Mo(110)-(2×1)-O (0.5 ML, threefold hollow sites), reaction [C4H9S]* + MoO2Cl2 → Cl* + [C4H9S]MoO2Cl at a full inhibitor layer of butanethiol (bound by BuSH → C4H9S* + ½ H2; 5.0 per nm²), slab cell with a surface area of 1.82 nm² by rev-vdW-DF2//r²SCAN+rVV10 (remark: not checked against measurements; from a constrained structure, not a true saddle; the top may be a constrained point on the way into the layer) -> energy of the transition state with respect to the separated reactants 0.94 eV
amorphous HfO2 with 6.7 OH per nm², tetrakis(dimethylamido)hafnium adsorbed on a full inhibitor layer of FC6H4NH2 (bound by FC6H4NH2 + OH* → C6H5NF* + H2O; 3.3 per nm²), less one molecule per cell,, 1.19 nm² cell, gas at 10 Pa by transition-state theory on rev-vdW-DF2//r²SCAN+rVV10 (remark: not checked against measurements; one patch of a glass that a learned potential made; with estimated vibrations) -> log10(equilibrium coverage) of the molecularly adsorbed species at 250 °C, as a fraction of sites and with reactions neglected -7.2
bare W(110) surface, reaction [C6H5N]H* + MoOCl4 → [C6H5N]MoCl4(OH)* at a full inhibitor layer of aniline (bound by aniline → C6H6N* + ½ H2; 2.7 per nm²), in-plane cell area 1.48 nm², pressure of the gas 10 Pa by transition-state theory on rev-vdW-DF2//r²SCAN+rVV10 (remark: not checked against measurements; with estimated vibrations) -> Arrhenius activation energy for reaction from the adsorbed state (400 °C) 0.98 eV, log10 k_fwd (k_fwd in s⁻¹, adsorbed reactant) at 400 °C 5.9, decadic logarithm of the reverse reaction rate constant, k in s⁻¹, at 400 °C 11.1, log10 of the forward rate per site in s⁻¹ at 400 °C, ignoring the reverse reaction 4.1
bare Ru(0001) surface, reaction [C12H28NSi]* + HfCl4 → Cl* + [C12H28NSi]HfCl3* at a full inhibitor layer of (dimethylamino)dimethyl(octyl)silane (bound by SiMe2(nOct)(NMe2) → SiC12H28N* + ½ H2; 1.9 per nm²), slab cell with a surface area of 1.57 nm² by optB88-vdW//r²SCAN+rVV10 (remark: not checked against measurements; an unconfirmed saddle) -> energy of the transition state with respect to the separated reactants 0.25 eV, energy barrier with respect to the adsorbed state 1.17 eV
amorphous SiO2 with 4.1×10¹⁴ OH/cm², reaction O-[C3H9Si]* + Co(iPr-amd)2 → O-Co(iPr-amd)* + [C3H9Si]iPr-amd (Co(iPr-amd)2 = bis(N,N'-diisopropylacetamidinato)cobalt) at a full inhibitor layer of (dimethylamino)trimethylsilane (bound by SiMe3(NMe2) + H* → SiC3H9* + C2H7N; 2.8 per nm²), less one molecule per cell,, slab cell with a surface area of 1.45 nm² by r²SCAN+rVV10 (remark: an unconfirmed saddle; one patch of a glass that a learned potential made; the slab has a lower form) -> net Bader charge of the reacting O atom at the TS -1.62 e, net Bader charge of the reacting Si atom at the TS 2.98 e, net Bader charge of the reacting Co atom at the TS 1.23 e, net Bader charge of the reacting N atom at the TS -1.30 e
TiN(100) (clean surface), tricarbonyl(1,3-cyclohexadiene)ruthenium adsorbed on a full inhibitor layer of 3-hexyne (bound by hexyne → C6H9* + ½ H2; 2.8 per nm²), less one molecule per cell,, slab cell with a surface area of 1.78 nm² by transition-state theory on rev-vdW-DF2//r²SCAN+rVV10 (remark: not checked against measurements; with estimated vibrations) -> activation energy for molecular desorption from the Arrhenius equation at 250 °C 0.74 eV, log10(k_des/s⁻¹) for molecular desorption at 150 °C 11.0, log10(k_des/s⁻¹) for molecular desorption at 250 °C 12.7
bare Cu(111) surface, reaction [CHO2]* + Ru(tmm)(CO)3 → [CHO2]Ru(tmm)(CO)2* + CO (Ru(tmm)(CO)3 = tricarbonyl(trimethylenemethane)ruthenium) at a full inhibitor layer of HCOOH (bound by HCOOH → CHO2* + ½ H2; 6.7 per nm²), in-plane cell area 1.48 nm², pressure of the gas 10 Pa by transition-state theory on r²SCAN+rVV10 (remark: not checked against measurements; an unconfirmed saddle; with estimated vibrations) -> log10(net TOF / s⁻¹) at 150 °C, without competing reactions -16.7, log10(net TOF / s⁻¹) at 250 °C, without competing reactions -13.7, log10(net TOF / s⁻¹) at 350 °C, without competing reactions -11.7
amorphous MoO3 with 4.1 OH per nm² (a model of molybdenum's native oxide), H2 adsorbed on a full inhibitor layer of butanethiol (bound by BuSH + OH* → C4H9S* + H2O; 4.1 per nm²), 1.46 nm² cell by HSE06-D3(BJ)//r²SCAN+rVV10 (remark: r2SCAN+rVV10 missed its lab check on layers' densities and losses; one patch of a glass that a learned potential made) -> adsorption energy of the intact molecule, negative when bound -0.07 eV
a-Si3N4 with 4.3 NH2/nm² and 4.3 NH/nm², reaction [C6H5O]* + MoCl5 → Cl* + [C6H5O]MoCl4 at a full inhibitor layer of phenol (bound by phenol → C6H5O* + H*; 1.7 per nm²), less one molecule per cell,, slab cell with a surface area of 1.16 nm² by HSE06-D3(BJ)//r²SCAN+rVV10 (remark: not checked against measurements; from a constrained structure, not a true saddle; its edge-sharing tetrahedra may be unusually reactive; one patch of a glass that a learned potential made; the slab has a lower form) -> energy of the transition state with respect to the separated reactants 0.86 eV
Si(110):H with one Si–H bond per top-layer atom, reaction Si-H* + MoOCl4 → Si-Cl* + MoHOCl3, slab cell with a surface area of 1.25 nm² by HSE06-D3(BJ)//r²SCAN+rVV10 with a ωB97M-V cluster correction (remark: r2SCAN+rVV10 missed its lab check on barriers; the path was followed in a higher electronic state) -> energy of the transition state with respect to the separated reactants 0.73 eV
4H-SiC(0001), with one H on each top Si atom, reaction Si-H* + Hf(NEtMe)4 → Si-NEtMe* + HfH(NEtMe)3 (Hf(NEtMe)4 = tetrakis(ethylmethylamido)hafnium), 1.56 nm² cell by optB88-vdW//r²SCAN+rVV10 (remark: not checked against measurements; on the hexagonally stacked one of this polytype's two terraces; the gaseous product is hardly bound there) -> energy of the adsorbed products relative to the separated reactants 1.64 eV